Computed values

Fe substituting for In near the a-HfO2/a-In3GaZn2O8 interface, 6-coordinated site (all O) in amorphous In3GaZn2O8, 0.7 Å away from interface 2 by HSE (remark: one site in one model; the glass itself may hold the carrier; includes a wider rearrangement of the stack; not converged with the cell's size) -> transition level above valence band of amorphous In3GaZn2O8 (+2/+1) 0.17 eV, transition level below conduction band of amorphous In3GaZn2O8 (+2/+1) 2.10 eV, transition level above valence band of amorphous HfO2 (+2/+1) 0.16 eV, transition level below conduction band of amorphous HfO2 (+2/+1) 5.40 eV
nitrogen substituting for oxygen together with added hydrogen near the amorphous Al2O3/amorphous In3GaZn2O8 interface, 0.1 Å from interface 1 on the amorphous In3GaZn2O8 side by HSE (remark: one site in one model; a metastable level; the glass itself may hold the carrier; this method missed its lab check) -> transition level above valence band of amorphous In3GaZn2O8 (+1/0) 0.38 eV